## diffusion of titanium along the Σ3 (111)[11̄0] symmetrical tilt grain boundary in face-centered cubic aluminum
RPBE results
remark: the same calculation in r2SCAN missed its lab check
relative stability of substitutional Ti (energy above the lowest-energy Ti state there): 0.00 eV
substitutional titanium–aluminum vacancy pair energy relative to the most stable titanium state there: 0.51 eV

## Ti diffusion along the coincidence-site-lattice interface between Mo(110) and β-Si₃N₄(0001), matched at 15:2 surface cells, rotated by 19.5°, Si3N4 strained by 3.6% and 1.5%
RPBE results
remark: the same calculation in r2SCAN missed its lab check; an idealized interface
relative stability of substitutional Ti (energy above the lowest-energy Ti state there): 0.00 eV
substitutional titanium–molybdenum vacancy pair energy relative to the most stable titanium state there: 0.64 eV
excess energy of interstitial or interstitialcy Ti over the most favorable Ti state there: 0.61 eV